{"compound": "YFe4Ge2", "space_group": "P42/mnm", "system": "(100) surface, 7.1 Å film", "method": "HSE06 hybrid DFT", "remark": "doubtful", "work function Φ [eV]": 4.7}
{"compound": "NaCa3Bi2H", "space_group": "Immm, no. 71", "system": "(100) surface plane, t_film = 11.5 Å", "method": "TM", "work function Φ [eV]": 3.4}
{"compound": "HfNiP", "space_group": "Pnma", "system": "(010) surface, 3.7 Å film", "method": "r2SCAN meta-GGA", "work function Φ [eV]": 4.3}
{"compound": "Rh3Cu", "space_group": "R-3m, no. 166", "system": "(11-20) surface plane, t_film = 13.3 Å", "method": "HSE06 hybrid DFT", "work function Φ [eV]": 4.5}
{"compound": "NbIr", "space_group": "Pmma, no. 51", "system": "(100) surface plane, t_film = 20.5 Å", "method": "r2SCAN meta-GGA", "work function Φ [eV]": 4.2}
{"compound": "HfGe2BiO8", "system": "film, in (100) orientation,, t ≈ 10 Å, outermost O atoms replaced with S", "method": "vdW-DF2", "work function Φ [eV]": 6.3}
{"compound": "Fe2Pd8Au", "space_group": "C2/m", "system": "(001) surface, 11.8 Å film", "method": "HSE06 hybrid DFT", "work function Φ [eV]": 4.4}
{"compound": "Pt3Pd2", "system": "film, in (110) orientation,, ~8 Å thick ({100} of the parent cubic lattice), outermost Pd replaced by Au", "method": "HSE06 hybrid DFT", "work function Φ [eV]": 5.5}
{"compound": "HfZrN", "space_group": "P3m1, no. 156", "system": "(11-20) surface plane, t_film = 11.3 Å", "method": "HSE06 hybrid DFT", "work function Φ [eV]": 3.0}
{"compound": "ordered Sr0.5Ca1.5Ge", "space_group": "Pmc21, no. 26", "system": "(110) surface plane, t_film = 4.3 Å", "method": "WC", "remark": "doubtful: the k-mesh, or the interpolation on it, may be too coarse", "work function Φ [eV]": 1.0}
{"compound": "Ti2Ni2Al", "space_group": "P4/mbm", "system": "(100) surface, 13.4 Å film", "method": "MS-B86bl", "work function Φ [eV]": 3.7}
{"compound": "Mg2Sc2Ag3", "space_group": "R-3m, no. 166", "system": "(10-11) surface plane, t_film = 8.1 Å", "method": "rev-vdW-DF2", "work function Φ [eV]": 3.7}